We ran HISS on F on O's site in amorphous In-Ga-Zn oxide (In:Ga:Zn = 2:3:1) (at an O site originally bonded to Ga at 1.94 Å, Ga at 2.06 Å, In at 2.23 Å, In at 2.37 Å) (remark: a learned potential made the glass; not checked against measurements; one site in one model) and found that its (1-/1+) charge transition level below the CBM is -0.65 eV.
We ran DD-PBE0 on oxygen interstitial defect in amorphous In-Ga-Zn oxide of metal composition In:Ga:Zn = 10:1:1 (at a site where it rests at charge 0 as a peroxide ion, with O bonded to In at 2.24 Å, Ga at 2.26 Å, In at 2.27 Å, and O bonded to In at 2.14 Å, In at 2.29 Å) (remark: a learned potential made the glass; not checked against measurements, and a related check on crystals missed; one site in one model) and found that its (2-/0) charge transition level below the CBM is 0.78 eV and its (2-/0) charge transition level above the VBM is 1.94 eV.
We ran DD-PBE0 on an O vacancy holding one H in amorphous InGaZnO4 (mean over sites) (remark: a learned potential made the glass; not checked against measurements; leaves out sites that trap nothing, so probably too deep for the whole film; some of its traps are shallow in r2SCAN, and may ionise in a larger cell) and found that its (1-/1+) charge transition level below the CBM is -0.42 eV and its E_C − ε(+1/-1) after any downhill hop in each charge state is -0.49 eV.
We ran r²SCAN on substitutional N on the O site in amorphous In-Ga-O (In:Ga = 3:1) (on a fourfold-coordinated O site with In neighbors at 2.15, 2.16, 2.17 and 2.21 Å in the defect-free host) (remark: a learned potential made the glass; not checked against measurements, and a related check on crystals missed; a single hole may be bound too weakly; one site in one model; includes a lasting rearrangement of the glass) and found that its (0/1+) charge transition level below the CBM is 0.97 eV and its (0/1+) charge transition level above the VBM is 0.27 eV.